Computed values

[r²SCAN] elemental ruthenium in #225, under uniaxial tension along [111], all other stress components relaxed (remark: past the first instability in r2SCAN): length of the most stretched Ru–Ru bond at 5% tensile strain = 2.759 Å, length of the most stretched Ru–Ru bond at 7.5% tensile strain = 2.802 Å, length of the most stretched Ru–Ru bond at 10% tensile strain = 2.846 Å, length of the most stretched Ru–Ru bond at 12.5% tensile strain = 2.889 Å, length of the most stretched Ru–Ru bond at 15% tensile strain = 2.934 Å, length of the most stretched Ru–Ru bond at 17.5% tensile strain = 2.978 Å
[r²SCAN] ruthenium monoaluminide in #221, under (112)[-1-11] shear, all other stress components relaxed (remark: past the first instability in r2SCAN): d(Ru–Ru) (most elongated Ru–Ru bond, shear strain γ = 24.5%) = 3.417 Å, d(Ru–Ru) (most elongated Ru–Ru bond, shear strain γ = 25.4%) = 3.435 Å, d(Ru–Ru) (most elongated Ru–Ru bond, shear strain γ = 26.2%) = 3.454 Å, d(Ru–Ru) (most elongated Ru–Ru bond, shear strain γ = 28%) = 3.493 Å